Simulation summary

Crystal	Symmetry	Functional	Result
LaFe<sub>2</sub>Si	R-3m	r2SCAN meta-GGA	average Bader volume per La atom 24.4 Å^3; average Bader volume per Fe atom 15.9 Å^3; average Bader volume per Si atom 19.3 Å^3
Ca₂CuTeO₆	P2₁/c, No. 14	r2SCAN+U	average Bader volume per Ca atom 11.4 Å^3; average Bader volume per Cu atom 9.1 Å^3; average Bader volume per Te atom 8.4 Å^3; average Bader volume per O atom 12.9 Å^3
Sc4PdGa3	Pmm2	r2SCAN meta-GGA	average Bader volume per Sc atom 12.4 Å^3; average Bader volume per Pd atom 27.5 Å^3; average Bader volume per Ga atom 25.9 Å^3
Tl<sub>2</sub>CaNpS<sub>4</sub>	P2/m	r2SCAN+rVV10	average Bader volume per Tl atom 29.9 Å^3; average Bader volume per Ca atom 13.3 Å^3; average Bader volume per Np atom 19.3 Å^3; average Bader volume per S atom 29.4 Å^3
Sc3Sn7	Cmmm	r2SCAN meta-GGA	average Bader volume per Sc atom 13.2 Å^3; average Bader volume per Sn atom 28.6 Å^3
La<sub>3</sub>Mg<sub>3</sub>Ir<sub>2</sub>In	P-62m	r2SCAN meta-GGA	average Bader volume per La atom 23.5 Å^3; average Bader volume per Mg atom 8.2 Å^3; average Bader volume per Ir atom 37.6 Å^3; average Bader volume per In atom 46.4 Å^3
CaAg4Zn	Pmma	r2SCAN meta-GGA	average Bader volume per Ca atom 14.5 Å^3; average Bader volume per Ag atom 22.2 Å^3; average Bader volume per Zn atom 14.5 Å^3
MgVSi<sub>2</sub>O<sub>6</sub>	C2/c	r2SCAN+U	average Bader volume per Mg atom 5.0 Å^3; average Bader volume per V atom 9.9 Å^3; average Bader volume per Si atom 2.8 Å^3; average Bader volume per O atom 15.1 Å^3